Computed values

Calculations on CrF3 (R-3c) with r2SCAN+D4 (remark: in its own antiferromagnetic order) yield a magnetic moment of 0.00 μB/atom.